Calculated properties

Task: estimate the r2SCAN0 result for CuAu-type Ga$_{0.5}$In$_{0.5}$As (+1% biaxial strain in the (001) plane).
Answer: theoretical E$_{g}$ (direct) 1.543 eV
When unstrained Ga0.5In0.5As (alloy, F-43m) is measured, the band gap is 0.81 eV.

Task: estimate the LDA result for Cd$_{5}$ZnS$_{5}$Se (P2, no. 3).
Answer: hole eff. mass (directional harmonic avg.) 0.258 m₀

Q: What does SevenNet-l3i5 (machine-learned potential) give for Sr$_{2}$ZrSnO$_{6}$ (P4/mmm, no. 123)?
A: The bulk modulus K is 150 GPa.

Task: estimate the GGA-PBEsol result for rhombohedral ScGaSe2Te (No. 160) (remark: doubtful: the gap is so narrow that the bands may be crossed or inverted).
Answer: theoretical energy band gap 0.07 eV

Task: estimate the GGA-PBE result for NbMoN2 (P63/mmc) (+0.8% uniaxial strain along [0001]).
Answer: electronic DOS in a window of about ±0.2 eV centered on the Fermi energy 0.351 states/eV per atom, E(ε) − E(0) 1.224 meV atom⁻¹ and stress along the uniaxial loading direction (positive for tension) 4.947 GPa

Task: estimate the GGA-PBE result for Ni$_{5}$AgIn$_{6}$ (Pmmm, no. 47) (+4.5% shear strain between [100] and [010]).
Answer: electronic DOS in a window of about ±0.4 eV centered on the Fermi energy 0.527 states/eV per atom, E(ε) − E(0) 4.018 meV atom⁻¹ and shear stress 1.651 GPa

Task: estimate the LDA result for Si$_{2}$GeO$_{6}$ (C222, no. 21) (+2% biaxial strain in the (010) plane).
Answer: volume per atom 14.7 A^3/atom

Q: What does PET-OMat-S (machine-learned potential) give for ordered PbS$_{0.25}$Se$_{0.75}$ (P$\bar{6}$m2, no. 187)?
A: The volume per atom is 35.9 A^3/atom.

Task: estimate the GGA-PBE result for CaHoPd$_{2}$ (Fm$\bar{3}$m, no. 225) (+1.5% biaxial strain in the (001) plane) (remark: not the ground state; doubtful).
Answer: DOS at E$_{F}$ 7.838 states/eV per atom

Task: estimate the r²SCAN result for CuGaSiO4 (Cc).
Answer: electron band mass 1.06 m₀

Q: What does PW91 give for BiPO$_{4}$ (Cmcm, no. 63) (at 12 GPa)?
A: The theoretical E$_{g}$ (direct) is 4.369 eV.

Task: estimate the MACE-MPA-0 (machine-learned potential) result for ordered HfS$_{1.75}$Te$_{0.25}$ (R3m, no. 160).
Answer: volume per atom 24.4 A^3/atom

Task: estimate the PET-OMat-S (machine-learned potential) result for a sheet of Zr2Mo2Te3Se5.
Answer: E$_{f}$ -0.67 eV atom⁻¹

Task: estimate the GGA-PBEsol result for cubic HgF$_{2}$ (at 2.5 GPa).
Answer: hole eff. mass (directional harmonic avg.) 2.266 m₀

Q: What does LDA give for YAl$_{3}$O$_{6}$ (R3, no. 146)?
A: The electron band mass is 0.44 m₀.

Task: estimate the GGA-PBE result for MnFe$_{2}$CoNi$_{8}$ (Pmm2, no. 25) (-2.4% uniaxial strain along [010]).
Answer: volume per atom 11.1 A^3/atom

Q: What does PET-MAD-S 1.6 (machine-learned potential) give for TaNbO$_{5}$ (P2$_{1}$/m, no. 11)?
A: The volume per atom is 13.9 A^3/atom.

Task: estimate the GGA-PBE result for Li$_{2}$HOI (Pnma, no. 62) (+1.8% shear strain between [100] and [010]).
Answer: static relative permittivity 5.0

Q: What does HSE06@PBE give for AlSiGeTaO$_{8}$ (I$\bar{4}$m2, no. 119) (+1% biaxial strain in the (001) plane)?
A: The theoretical energy band gap is 5.71 eV.

Q: What does PET-OMat-S (machine-learned potential) give for Cu6P3As (R-3m)?
A: The E$_{f}$ is 0.11 eV atom⁻¹.

Task: estimate the GGA-PBE result for anti-CdCl2-type Cs$_{2}$O (-3.6% biaxial strain in the (0001) plane).
Answer: electron band mass 0.46 m₀

Q: What does PBE+U give for Ag2MnFeF7 (Imma)?
A: The magnetization M is 0.00 μB per atom.

Task: estimate the GGA-PBE result for FeCoB$_{2}$ (Pmn2$_{1}$, no. 31).
Answer: longest Fe bond length in the first coordination shell 2.157 angstrom

Task: estimate the GGA-PBE result for ordered IrPdGe$_{0.5}$Si$_{0.5}$ (P3m1, no. 156).
Answer: theoretical energy band gap 0.00 eV

Q: What does GGA-PBEsol give for Hf3Si3As8 (C2)?
A: The E$_{f}$ is -0.24 eV atom⁻¹.

Q: What does GGA-PBEsol give for LiVOS (P3m1, no. 156)?
A: The mean magnitude of the group velocity on the Fermi surface is 2.478 10⁵ m/s.

Task: estimate the LAK result for TaCr$_{5}$N$_{6}$ (P$\bar{6}$m2, no. 187).
Answer: electronic DOS in a window of about ±0.4 eV centered on the Fermi energy 0.683 states/eV per atom

Q: What does HSE06@PBE give for WS$_{2}$ (P6$_{3}$/mmc, no. 194) (-0.5% biaxial strain in the (0001) plane)?
A: The theoretical energy band gap is 1.35 eV.
As measured, unstrained WS2 (P63/mmc) has a band gap of 1.3 eV (approximate).

Q: What does GGA-PBEsol give for ThCr2Si2-type BaPd$_{2}$As$_{2}$ (I4/mmm, no. 139) (+3.6% biaxial strain in the (001) plane)?
A: The volume per atom is 21.4 A^3/atom.

Q: What does HSE06@PBE give for CaMgRb$_{2}$F$_{6}$ (Fm$\bar{3}$m, no. 225) (-0.5% uniaxial strain along [001])?
A: The theoretical energy band gap is 8.93 eV.

Q: What does SevenNet-0 (machine-learned potential) give for Mg$_{2}$Sb (Fm$\bar{3}$m, no. 225)?
A: The polycrystalline P-wave velocity is 3.793 km s⁻¹, the speed of sound (shear waves, polycrystal) is 1.733 km s⁻¹ and the θ$_{D}$^el is 193.4 K.

Task: estimate the vdW-DF-cx result for Zn2Cd3Sn3O8 (P4mm) (at 2 GPa).
Answer: volume per atom 14.1 A^3/atom